Computed values

compound, case, method, average Al–H bond length between deposited atoms and the substrate [angstrom]
CsCl-structure NiAl(100) (Al-terminated) with one H_ads per cell, lateral cell area of 131 Å², r2SCAN, 1.60
single H adatom per surface supercell on Al-terminated θ-phase CuAl2(001), lateral cell area of 144 Å², r2SCAN, 1.76